First-principles data

PbHg3Te4 in R3m / HSEsol / calculated smallest direct gap 0.522 eV
Hf2MnNi2 in Immm / BEEF-vdW / net magnetic moment 0.56 μB per atom
β-PdCu / DFT (r2SCAN) / bulk modulus 174 GPa
Fe4As3PSe4 in P1, P1 chemical order, 50% hetero-pairs / hybrid DFT (HSE06) / calculated band gap 1.22 eV
Nb7Co6 in R-3m, ε_[11-20] = +0.5%, uniaxial / DFT (r2SCAN) / volume 14.1 Å³ per atom
LaCu2Ga in R-3m / LAK (remark: doubtful: it includes the strain energy of another functional's geometry) / energy relative to the P63/mmc structure -3.73 meV/atom
fluorite-type tin(IV) oxide / hybrid DFT (HSE06) / calculated smallest direct gap 3.304 eV / energy relative to the Fd-3m structure 57.40 meV/atom [expt.: SnO2 (tetragonal, P42/mnm): band gap 3.6 eV]
Hf2ZrVN4 in Pmmm, on the lattice of Hf2ZrTiN4 / r²SCAN+rVV10 / net magnetic moment 0.27 μB per atom
Ga2Al3As4Sb in Imm2 / DFT (r2SCAN) / hole mass (harmonic mean over directions) 0.206 m_e / shear modulus (Hill average) 42.18 GPa / Young's modulus (Hill average) 105.4 GPa / Poisson's ratio (Hill average) 0.249 / Vickers hardness (empirical estimate) 6.369 GPa
InC4O2F2 in P-1 / vdW-DF-C09 (remark: doubtful: it includes the strain energy of another functional's geometry) / formation energy -0.78 eV per atom
TiCo2NiSi5 in P3m1 / MACE-MPA-0 (machine-learned potential) / shear modulus (Hill average) 59.29 GPa / Young's modulus (Hill average) 159.2 GPa / elastic constant C11 257.8 GPa / elastic constant C12 128.0 GPa / elastic constant C13 117.4 GPa / elastic constant C33 273.4 GPa
Zn5S2Se2Te in R3m / DFT (r2SCAN) / density 6.021 g/cm³ / mean distance to the nearest neighbour 2.604 Å / lattice constant a 3.728 Å / lattice constant c 46.52 Å / mean distance from the Zn site to its 6 nearest neighbours 2.656 Å
KCu4Bi3 in P4/mmm / WC / density of states within about 0.2 eV of the Fermi level 0.252 states/eV per atom
NaAg2PS4 in I-42m / PET-OMat-S (machine-learned potential) (remark: without LO-TO splitting) / highest zone-center phonon frequency 490 cm⁻¹
BaCdBiH in P4/nmm / SevenNet-l3i5 (machine-learned potential) (remark: without LO-TO splitting) / highest zone-center phonon frequency 756 cm⁻¹
SiCAs2 in Pmn21 / r²SCAN+D3(BJ) / formation energy 0.53 eV per atom
IrRu7 in Fm-3m / DFT (r2SCAN) / volume 13.7 Å³ per atom
Ca2AuO2I in R-3m, +1.5% biaxial strain in the (10-10) plane, other dimensions held / DFT (r2SCAN) / calculated band gap 2.53 eV
MgBeHg2Te4 in P3m1 / DFT (r2SCAN) (remark: without LO-TO splitting) / highest zone-center phonon frequency 451 cm⁻¹
Sr3Sc3Ge2NbO14 in P321 / MACE-MPA-0 (machine-learned potential) / formation energy -3.00 eV per atom
Ga2AlAs2Bi in P3m1, lattice fixed to that of Ga2AlAs2Sb / DFT-PBEsol / elastic constant C44 23.11 GPa / Poisson's ratio (Hill average) 0.321 / longitudinal speed of sound in a polycrystal 4.154 km/s / transverse speed of sound in a polycrystal 2.133 km/s / elastic Debye temperature 244.0 K
ZrHf2Al4 in I4/mmm / DFT (r2SCAN) / density 6.982 g/cm³ / mean distance to the nearest neighbour 2.742 Å / lattice constant a 6.806 Å / lattice constant c 5.711 Å / mean distance from the Hf site to its 10 nearest neighbours 2.851 Å
AuNi2InSn4 in P-3m1 / hybrid DFT (HSE06) / volume 20.6 Å³ per atom
FeMn in Pmma / DFT (r2SCAN) (remark: doubtful) / density of states within about 0.2 eV of the Fermi level 1.141 states/eV per atom / mean Fermi velocity 3.132 10⁵ m/s